Simulation summary

- an extra B atom in amorphous Ti60Ni40, in one cell, at the highest saddle of the easiest endless path, with nearby atoms Ni 1.96, Ni 2.10, Ti 2.18, Ti 2.26, Ti 2.28, Ti 2.44, Ti 2.51 Å away, without zero-point energy: RPBE on rescaled r2SCAN geometries (remark: not checked against measurements; a learned potential made the glass) activation energy of permeation (per atom, from α-rhombohedral B) 0.32 eV, activation energy of diffusion 1.31 eV
- excess helium atom in a-Ti35Al15N50, averaged over structural models, ZPE neglected: RPBE on rescaled r2SCAN geometries (remark: not checked against measurements; leaves out a cell with no converged saddle; for H in metallic glasses such barriers are mostly above the measured ones; a learned potential made the glass) activation energy of permeation (per atom, from He gas) 2.84 eV
- excess helium atom in a-Ti37Al27C36, single cell, highest saddle of the easiest percolating path, neighbours Ti 1.82, Al 2.17, Al 2.36 Å, no ZPE: PBEsol on rescaled r2SCAN geometries (remark: not checked against measurements; for H in metallic glasses such barriers are mostly above the measured ones; a learned potential made the glass) activation energy of permeation (per atom, from He gas) 2.68 eV, activation energy of diffusion 1.42 eV
- excess oxygen atom in a-Hf41Si11N48, one amorphous cell, bottleneck saddle of the minimum-barrier percolation path, Si 1.69 Å, Si 1.73 Å, Hf 2.34 Å nearby, zero-point energy excluded: r2SCAN meta-GGA (remark: not checked against measurements; for H in metallic glasses such barriers are mostly above the measured ones; a learned potential made the glass) activation energy of permeation (per atom, from triplet O2 gas) -2.70 eV, activation energy of diffusion 3.46 eV
- excess hydrogen atom in a-Ru80P20, one simulation box, energy maximum along the lowest-barrier percolating route, surrounded by Ru at 1.70, 1.72 and 1.82 Å, before zero-point correction: RPBE on rescaled r2SCAN geometries (remark: the same calculation in r2SCAN missed its lab check on diffusion barriers; for H in metallic glasses such barriers are mostly above the measured ones; a learned potential made the glass) activation energy of permeation (per atom, from H2 gas) 0.69 eV, activation energy of diffusion 0.63 eV
- excess hydrogen atom in a-W2C, one simulation box, energy maximum along the lowest-barrier percolating route, surrounded by W at 1.76, 1.77 and 1.81 Å, before zero-point correction: PBEsol on rescaled r2SCAN geometries (remark: not checked against measurements; for H in metallic glasses such barriers are mostly above the measured ones; a learned potential made the glass) activation energy of permeation (per atom, from H2 gas) 0.69 eV, activation energy of diffusion 1.07 eV
- excess hydrogen atom in a-Ta50Si20N30, single cell, highest saddle of the easiest percolating path, neighbours Si 1.88, Ta 1.91, Ta 2.35 Å, no ZPE: PBEsol on rescaled r2SCAN geometries (remark: not checked against measurements; for H in metallic glasses such barriers are mostly above the measured ones; a learned potential made the glass) activation energy of permeation (per atom, from H2 gas) 0.63 eV, activation energy of diffusion 0.95 eV